formula, symmetry, theory, magnetic moment per atom [μB per atom]
LaCuO3, Pm-3m, r2SCAN+U, 0.00